DFT results

Calculations on SnCd₂Li₄ in R3̄m with r2SCAN yield a reflectance at a wavelength of 450 nm of 42 %, a reflectance at a wavelength of 550 nm of 39 %, a reflectance at a wavelength of 633 nm of 57 % and a reflectance at a wavelength of 650 nm of 59 %.